Calculated properties

With r2SCAN+rVV10, we obtain for the band of the symmetric Sn-N stretch of N bonded to two C and Sn (mixed with the skeletal bend at N bonded to two C and Sn; one mode per cell) at the reacting site after the step O-SiMe3* + Sn(NMe2)4 → O-Sn(NMe2)3* + SiMe3(NMe2) (earlier: SiMe3(NMe2) binds at O-H and loses NMe2 as HNMe2) on α-cristobalite SiO2(101) with 4.9 single silanols per nm² (1.6 nm² cell) (remark: the product may have lower forms) an average length of the stretching bonds of 2.049 Å, a Cartesian harmonic force constant k coupling the two atoms along their bond of 12.9 eV/Å² and a proportion of the band due to the named motion of 45 %. Calculations on the band of the symmetric C-H stretch of CH3 bonded to C (one mode per cell) at the reacting site after the step N-H* + Ru(EtCp)(dmpd) → N-Ru(EtCp)* + Hdmpd (dmpd = 2,4-dimethylpentadienyl) on β-Si3N4(0001) covered with NH2 (6.0 nm⁻²) and NH (6.0 nm⁻²) (1.5 nm² cell) with rev-vdW-DF2 (remark: the product may have lower forms) yield an average length of the stretching bonds of 1.102 Å. Calculations on the band of the C-H stretch of CH3 bonded to two Rh (the lower in wavenumber of 2 such; one mode per cell) at the reacting site after the step AlMe3 → AlMe2* + Me* on bare Rh(111) (1.0 nm² cell) with rev-vdW-DF2 (remark: the product may have lower forms) yield an average length of the stretching bonds of 1.168 Å. With r2SCAN+rVV10, we obtain for the band of the Si-O stretch of O bonded to Si and three W (mixed with the symmetric W-O stretch of O bonded to Si and three W; one mode per cell) at the reacting site after the step SiMe3(NMe2) → SiMe3* + NMe2* on W(110), with half a layer of O in threefold hollows (2×1) (1.1 nm² cell) (remark: the product may have lower forms) an average length of the stretching bonds of 1.719 Å, a Cartesian harmonic force constant k coupling the two atoms along their bond of 12.6 eV/Å² and a proportion of the band due to the named motion of 61 %.